clean (111) surface of copper, dichlorobis(cyclopentadienyl)hafnium adsorbed on a full inhibitor layer of acetylacetone (enol) (bound by Hacac → C5H7O2* + ½ H2; 2.7 per nm²), surface cell area 1.48 nm² by r2SCAN+rVV10 (remark: the inhibitors move aside, over an unknown barrier) → minimum interatomic distance between C of the adsorbed molecule and Cu of the substrate surface 3.04 Å, Hf height of the precursor above the pristine layer's top heavy atom 1.6 Å, q_Bader of the adsorbed molecule -0.04 e